DFT results

Sc5MnAl2C2 (I4/mmm); MACE-MPA-0 (machine-learned potential); bulk modulus B: 95 GPa
LaNi2P2(100) slab (I4/mmm), d_slab = 6.0 Å; DFT-PBE; surface energy per unit area: 1.3 J/m²